Calculated properties

- YAlO3 (space group R-3c), (11-20) surface, 7.9 Å film: GGA-PBEsol ionization potential (IP) 6.51 eV
- NaCl, slab model of the (001) surface, thickness of about 14 Å, with substitution of the outermost Na by Li: DFT-LDA ionization potential (IP) 7.13 eV
- GaAlO3 (space group R3c), (11-20) surface, t_film = 9.8 Å: GGA-PBEsol ionization potential (IP) 7.11 eV
- CuPt-ordered Ga2AsSb, (11-20) surface, t_film = 8.3 Å: GGA-PBE ionization potential (IP) 4.62 eV
- ScAlN2 (space group P4/mmm), (110) surface, t_film = 4.3 Å: r2SCAN meta-GGA ionization potential (IP) 3.59 eV
- ZrTiO4 (space group P2/c), (010) surface, 11.0 Å film: GGA-PBE ionization potential (IP) 5.84 eV
- LiSbSe2 (space group P21/m), (010) surface, t_film = 11.5 Å: rev-vdW-DF2 ionization potential (IP) 5.14 eV
- In2SeS, point defect Te_Se in a sheet, 1 out of 9: GGA-PBE (remark: doubtful) ionization potential (IP) 5.96 eV
- GaInO3 (space group R3c), (11-20) surface, 5.3 Å film: WC ionization potential (IP) 6.71 eV
- monoclinic NaOH (space group P21/m), (010) surface, 6.7 Å film: GGA-PBEsol ionization potential (IP) 4.14 eV
- Al2S3 (space group R-3c), (10-11) surface, t_film = 5.0 Å: HSEsol ionization potential (IP) 6.96 eV
- thorite (ThSiO4), (110) surface, t_film = 7.6 Å: HSE06 hybrid DFT ionization potential (IP) 8.05 eV